Computed values

rev-vdW-DF2//r2SCAN+rVV10 gives OH on α-cristobalite SiO₂(101) with 4.9 OCH₃/nm² (coverage 0.61 per nm², reacted: OH2 (with H from the surface, unbound)) (remark: not checked against measurements; other products may be lower) a reactive adsorption energy from the gas (negative if exothermic) of -1.41 eV.
ωB97M-V//r2SCAN+rVV10 predicts that NF3 adsorbed on bare GaAs(110) (coverage 0.74 per nm², reacted: split into NF (on As and Ga) and 2 × F (on Ga), 2 F-N bonds opened) (remark: the same calculation in r2SCAN+rVV10 missed its lab check; other products may be lower) has a reactive adsorption energy from the gas (negative if exothermic) of -3.81 eV.
rev-vdW-DF2//r2SCAN+rVV10 gives TaF₅ on clean monoclinic HfO₂(-111) (coverage 0.76 per nm², reacted: split into TaF4 (on Hf and O) and F (on Hf), 1 Ta-F bond opened) (remark: not checked against measurements; counts from the monomer, though the vapour can be largely dimers; other products may be lower) a reactive adsorption energy from the gas (negative if exothermic) of -3.37 eV.
ωB97M-V//r2SCAN+rVV10 predicts that H₂O₂ adsorbed on the clean β-Si₃N₄(0001) surface (coverage 0.67 per nm², reacted: split into 2 × OH (on Si), 1 O-O bond opened) (remark: not checked against measurements; the surface is metastable, as it has a lower form; other products may be lower) has a reactive adsorption energy from the gas (negative if exothermic) of -6.11 eV.
r2SCAN+rVV10 predicts that RuO₄ on an unpassivated Si₀.₅Ge₀.₅(100) film surface, buckled dimers, primitive (2×2) reconstruction (coverage 0.82 per nm², reacted: split into RuO (on Ge and Si), 2 × O (on Ge and Si) and O (on Si), 3 Ru-O bonds opened) (remark: this method missed its lab check; one random arrangement of the alloy; other products may be lower) has a reactive adsorption energy from the gas (negative if exothermic) of -7.43 eV.
rev-vdW-DF2//r2SCAN+rVV10 gives SiH(NMe2)3 adsorbed on bare bixbyite In2O3(111) (coverage 0.56 per nm², reacted: split into SiC6H18N3 (on In and O) and H (on O), 1 Si-H bond opened) (remark: not checked against measurements; electrons probably enter the slab's conduction band, so it's sensitive to the cell and method; other products may be lower) a reactive adsorption energy from the gas (negative if exothermic) of -3.96 eV.
rev-vdW-DF2 gives Me3Ga adsorbed on adsorbate-free Ru(10-10) (coverage 1.09 per nm², reacted: split into GaCH3 (on Ru) and 2 × CH3 (on Ru), 2 Ga-C bonds opened) (remark: the same calculation in r2SCAN+rVV10 missed its lab check; other products may be lower) a reactive adsorption energy from the gas (negative if exothermic) of -3.81 eV.
r2SCAN+rVV10 predicts that SiMe3Cl adsorbed on fluorinated anatase TiO2(001), with 4.7 terminal F per nm² (coverage 0.78 per nm², reacted: split into SiC3H9 (on F) and Cl (on Ti), 1 Si-Cl bond opened) (remark: not checked against measurements; the real surface's reconstruction is left out; other products may be lower) has a reactive adsorption energy from the gas (negative if exothermic) of -0.95 eV.
rev-vdW-DF2//r2SCAN+rVV10 gives XeF₂ adsorbed on OH/H₂O-terminated GaN(0001), 3 OH and 1 H₂O per 4 top Ga atoms (coverage 0.95 per nm², reacted: split into Xe (unbound) and 2 × F (on Ga), 2 Xe-F bonds opened) (remark: not checked against measurements; the slab has an unscreened polarization field; the surface is metastable, as it has a lower form; other products may be lower) a reactive adsorption energy from the gas (negative if exothermic) of -0.56 eV.
RPBE predicts that C₂H₆ adsorbed on bare Ti-terminated TiN(111) (coverage 1.08 per nm², reacted: split into C2H2 (on Ti) and 4 × H (on Ti), 4 C-H bonds opened) (remark: the same calculation in r2SCAN+rVV10 missed its lab check; the slab's magnetism is unchecked; other products may be lower) has a reactive adsorption energy from the gas (negative if exothermic) of -3.91 eV.
HSE06-D3//r2SCAN+rVV10 predicts that acetic acid adsorbed on bare α-Al2O3(1-102) (coverage 0.82 per nm², reacted: split into C2H3O2 (on Al) and H (on O), 1 O-H bond opened) (remark: other products may be lower) has a reactive adsorption energy from the gas (negative if exothermic) of -3.02 eV.
rev-vdW-DF2 predicts that GaEt3 adsorbed on bare θ-TaN(0001), ending in Ta (coverage 1.12 per nm², reacted: split into GaC4H10 (on Ta), C2H4 (on Ta) and H (on Ta), 1 Ga-C and 1 C-H bonds opened) (remark: the same calculation in r2SCAN+rVV10 missed its lab check; the surface is metastable, as it has a lower form; other products may be lower) has a reactive adsorption energy from the gas (negative if exothermic) of -5.17 eV.
ωB97M-V//r2SCAN+rVV10 predicts that Ta(NMe2)5 adsorbed on Ge(100)-(2×1), with one H on each dimer atom (coverage 0.78 per nm², reacted: TaC10H31N5 (with H from the surface, on Ge)) (remark: not checked against measurements; other products may be lower) has a reactive adsorption energy from the gas (negative if exothermic) of -1.37 eV.
HSE06-D3//r2SCAN+rVV10 predicts that CF₂ on the pristine SrO-terminated (001) surface of tetragonal SrTiO₃ (coverage 0.83 per nm², reacted: split into CO (with O from the surface, on Sr), F (on Sr and Ti) and F (on Sr), 2 C-F bonds opened) (remark: not checked against measurements; the real surface's reconstruction is left out; other products may be lower) has a reactive adsorption energy from the gas (negative if exothermic) of -4.84 eV.
HSE06-D3//r2SCAN+rVV10 gives ClF₃ adsorbed on bare hexagonal La₂O₃(0001) (coverage 0.83 per nm², reacted: split into FCl (on La) and 2 × F (on La), 2 Cl-F bonds opened) (remark: not checked against measurements; other products may be lower) a reactive adsorption energy from the gas (negative if exothermic) of -4.49 eV.
HSE06-D3//r2SCAN+rVV10 gives a substrate-free MoS₂ monolayer with sulfur vacancies on 1/16 of its top-face S sites and adsorbed WCl₅ (coverage 0.72 per nm², reacted: split into WCl4 (unbound) and Cl (on Mo), 1 W-Cl bond opened) (remark: not checked against measurements; other products may be lower) a reactive adsorption energy from the gas (negative if exothermic) of -1.60 eV.